Calculated properties

Crystal, Case, Method, Remark, Energy of the heaped or upright form less the flat-lying form [eV]
Nb_6 cluster on 1L-WSe₂, unreacted with the surface, rev-vdW-DF2, the same calculation in r2SCAN+rVV10 missed its lab check, -2.07